Computed values

Boltzmann equation in the hybrid HSE06 predicts that beta-boron oxide (temperature: 300) has an orientationally averaged κph at T = 300 K from the BTE with HSE06 force constants of 120.50 W/(m·K), a smallest principal value of the HSE06 BTE lattice thermal conductivity tensor at 300 K of 108.63 W/(m·K), a ratio of maximum to minimum directional lattice thermal conductivity at 300 K from the Boltzmann transport equation with HSE06 of 1.17, a phonon ⟨Γ/ω⟩ at 300 K (HSE06, BTE) of 0.32 % and a fractional contribution of the wave-like channel to κph at T = 300 K (BTE, HSE06 force constants) of 0.29 %. In experiments on B2O3 (amorphous), the thermal conductivity is 0.52 W/(m K) (298 K, hot-wire). DFT (r2SCAN) predicts that rhombohedral NaCaI3 in R3c has an E_f of -1.7 eV atom⁻¹. Boltzmann equation in r2SCAN gives spinel MgRh2O4 (temperature: 300) a direction-averaged lattice contribution to the thermal conductivity at 300 K from Boltzmann transport theory at the r2SCAN level of 55.92 W/(m·K), a smallest principal value of the lattice thermal conductivity tensor at 300 K from the Boltzmann transport equation with r²SCAN of 55.92 W/(m·K), a r2SCAN Boltzmann-transport lattice thermal conductivity anisotropy (highest/lowest direction) at 300 K of 1.00, a mean fractional phonon linewidth at T = 300 K from r²SCAN Boltzmann transport calculations of 0.46 % and a wave-like tunneling fraction of the lattice thermal conductivity at 300 K from the Boltzmann transport equation with r2SCAN of 0.70 %. DFT (r2SCAN) gives orthorhombic SiPS in Pbam a shear modulus of elasticity of 30 GPa and a Young modulus of 73 GPa. DFT (r2SCAN) predicts that monoclinic ZnGaGeN3 in P21 has a mean atomic volume of 11 Å³ per atom. phonons alone in r2SCAN, at 300 K gives BaMgAg4 in Cmmm (spin-orbit: if heavy) an electron-phonon resistivity ρe-ph at T = 300 K of 16.75 μΩ cm and an electron MFP at 300 K (r²SCAN, incl. SOC correction if any) of 9.1 nm. r2SCAN+rVV10 gives orthorhombic LiIn3GaP3TeS in Imm2 a mean atomic volume of 25 Å³ per atom. r2SCAN, of the electrons alone, at long wavelengths gives orthorhombic Cs2MgTe2 in Cmc21 a birefringence Δn of 0.104 and an optical index n of 2.075. Boltzmann equation in the hybrid HSE06 predicts that hexagonal Tl3AsO4 (thallium(I) arsenate) in P63 (temperature: 300) (remark: relaxed again to a volume 10% larger than its try's) has a phonon ⟨Γ/ω⟩ at 300 K (HSE06, BTE) of 8.87 %. DFT (r2SCAN) predicts that monoclinic Cu2CdSnSe3S in Cm has a mean atomic volume of 24 Å³ per atom. r2SCAN+rVV10 gives Na2BaS4 in I4/mcm a K0 of 39 GPa. DFT-PBEsol gives trigonal In2Pb in P-3m1 a mean atomic volume of 27 Å³ per atom.